Computed values

Task: estimate the GGA-PBEsol result for TaPd<sub>2</sub>Pt (#123).
Answer: near-Fermi-level density of states (DOS, window half-width ≈ 0.2 eV) 1.439 states/eV per atom, mean magnitude of the group velocity on the Fermi surface 2.242 10⁵ m/s, Hill-averaged shear modulus G<sub>H</sub> 67.31 GPa, VRH Young's modulus 185.4 GPa, second-order elastic constant C<sub>11</sub> 348.3 GPa and second-order elastic constant C<sub>12</sub> 220.4 GPa

Q: What does GGA-PBEsol give for Mg<sub>2</sub>PAt (#122) (remark: without LO-TO splitting)?
A: The highest-frequency Γ mode without LO–TO splitting is 424 1/cm.

Task: estimate the MACE-MPA-0 (machine-learned potential) result for Zr<sub>2</sub>TeSe<sub>6</sub> (#12).
Answer: cell volume per atom 29.1 Å3/atom

Task: estimate the MACE-MPA-0+D3(BJ) (machine-learned potential) result for InSbSeTe2 (C2/m) (remark: without LO-TO splitting).
Answer: highest-frequency Γ mode without LO–TO splitting 169 1/cm

Task: estimate the optB88-vdW result for SrZn2F6 (P-31m).
Answer: cell volume per atom 14.4 Å3/atom

Task: estimate the GGA-PBEsol result for NaCuHgGeSSe<sub>3</sub> (#1) (remark: without LO-TO splitting).
Answer: highest-frequency Γ mode without LO–TO splitting 349 1/cm

Q: What does GGA-PBEsol give for W2PtPd3 (Pmm2)?
A: The near-Fermi-level density of states (DOS, window half-width ≈ 0.2 eV) is 0.551 states/eV per atom, the Hill-averaged shear modulus G<sub>H</sub> is 131.1 GPa, the VRH Young's modulus is 340.9 GPa, the Poisson's ratio (Hill) is 0.300, the polycrystalline longitudinal elastic wave velocity v<sub>l</sub> is 5.255 km/s and the speed of sound (shear waves, polycrystal) is 2.809 km/s.

Task: estimate the BEEF-vdW result for Pd<sub>3</sub>Pt<sub>3</sub>Ag<sub>2</sub> (#12).
Answer: near-Fermi-level density of states (DOS, window half-width ≈ 0.4 eV) 1.043 states/eV per atom

Task: estimate the vdW-DF3-opt2 result for Be<sub>8</sub>SeO<sub>7</sub> (#156).
Answer: energy of mixing ΔE<sub>mix</sub> (reference states: BeO and BeSe, both in space group P63mc) 240.8 meV/atom

Task: estimate the SevenNet-0 (machine-learned potential) result for BaAg<sub>2</sub>SiS<sub>4</sub> (#23).
Answer: formation energy per atom -0.92 eV/atom

Q: What does GGA-PBEsol give for Sr<sub>5</sub>CaMg<sub>2</sub>Ag<sub>4</sub> (#139) (lattice fixed to that of BaSr<sub>5</sub>Mg<sub>2</sub>Ag<sub>4</sub>)?
A: The calculated band-gap energy is 0.00 eV.

Q: What does GGA-PBEsol give for Ge<sub>2</sub>SeS<sub>2</sub> (#9)?
A: The lattice parameter b is 15.16 Å, the lattice constant c is 6.042 Å, the calculated density is 3.253 g/cc, the mean nearest-neighbour distance is 2.285 Å and the cell angle beta (conventional cell) is 117.5 °.

Q: What does GAM give for CrAgSe<sub>4</sub> (#10)?
A: The magnetization M is 0.00 μ_B/atom.

Q: What does PBEsol+SOC give for RbLi₂Bi intermetallic (Pmmn)?
A: The formation energy per atom is -0.49 eV/atom.

Q: What does r²SCAN give for CsTlAg<sub>2</sub>Br<sub>3</sub>Cl (#1)?
A: The formation energy per atom is -1.07 eV/atom.

Q: What does MACE-MPA-0 (machine-learned potential) give for SrAgGa<sub>3</sub> (#107)?
A: The frequency of the lowest Γ-point optical mode (negative values denote imaginary frequencies) is 58.67 1/cm.

Task: estimate the PET-OMat-S (machine-learned potential) result for HfSn2SiO8 (I-4m2).
Answer: cell volume per atom 12.3 Å3/atom

Q: What does rSCAN give for wurtzite BeTe?
A: The calculated band-gap energy is 2.55 eV.
Experiment gives BeTe (F-43m) a band gap of 2.8 eV (indirect).

Q: What does r2SCANh give for AlNbO<sub>4</sub> (#216)?
A: The calculated minimum direct band gap is 6.467 eV.

Q: What does r²SCAN give for Pb<sub>4</sub>SSe<sub>2</sub>Te (#12)?
A: The formation energy per atom is -0.62 eV/atom.

Q: What does MACE-MPA-0 (machine-learned potential) give for TiAu<sub>4</sub> (#87) (uniaxially strained by -1.5% along [100]) (remark: without LO-TO splitting)?
A: The highest-frequency Γ mode without LO–TO splitting is 180 1/cm.

Q: What does GGA-PBEsol give for RuWO<sub>4</sub> (#109) (remark: without LO-TO splitting)?
A: The highest-frequency Γ mode without LO–TO splitting is 875 1/cm.

Task: estimate the HSE12s result for WZrTa<sub>2</sub>Ge<sub>2</sub> (#107) (lattice fixed to that of HfZrTa<sub>2</sub>Ge<sub>2</sub>).
Answer: near-Fermi-level density of states (DOS, window half-width ≈ 0.2 eV) 0.486 states/eV per atom

Task: estimate the PET-OMAD-S (machine-learned potential) result for ReAlSn (#129).
Answer: cell volume per atom 16.5 Å3/atom